Computed values

compound & system & method & remark & isotropic ⁷³Ge hyperfine constant [MHz] & anisotropic ⁷³Ge hyperfine coupling constant b (A∥ = a + 2b) [MHz] \\
\hline
germanium (Ge) & substitutional W, at the measured lattice, charge 0, spin 1, about Td symmetry, nucleus: Ge with 4 Ge at 2.45 Å, 4.03 Å from the atom with the most spin, mean of 12 alike & r2SCAN on HSE06 geometries & the isotropic part lacks core polarization & -7.90 & -0.49 \\